{"compound": "Cd₂SSe", "space_group": "P4/mmm, #123", "method": "revPBE", "remark": "doubtful", "density of states within about 0.2 eV of the Fermi level [states/eV per atom]": 0.086}
{"compound": "alpha-MgCl2", "space_group": "R-3m", "system": "+1.2% biaxial strain in the (0001) plane", "method": "PBE+D2", "calculated smallest direct gap [eV]": 5.415, "experiment": "unstrained MgCl2 (R-3m): band gap = 9.2 eV"}
{"compound": "Cs₃SbAsI₉", "space_group": "P3m1, #156", "method": "HSE06@PBE", "calculated band gap [eV]": 2.06}
{"compound": "AuCuV₂S₄ (gold copper vanadium sulfide)", "space_group": "P6̄m2, #187", "method": "PBE", "density of states within about 0.2 eV of the Fermi level [states/eV per atom]": 0.485}
{"compound": "intermetallic Ti₂TaNi₂Al₁₁", "space_group": "P4mm, #99", "method": "EAM (force field)", "remark": "without LO-TO splitting", "highest zone-center phonon frequency [cm-1]": 305}
{"compound": "Bi2FeAlO6", "space_group": "P4/mmm", "method": "PBEsol", "remark": "doubtful", "largest spin moment on one atom [μB]": 2.028}
{"compound": "BiLuO₃ (bismuth lutetium oxide)", "space_group": "P3m1, #156", "method": "PBE+D3", "remark": "without LO-TO splitting", "highest zone-center phonon frequency [cm-1]": 470}
{"compound": "YV₃B₄O₁₂", "space_group": "R32, #155", "method": "PBE+U", "formation energy [eV/atom]": -2.91}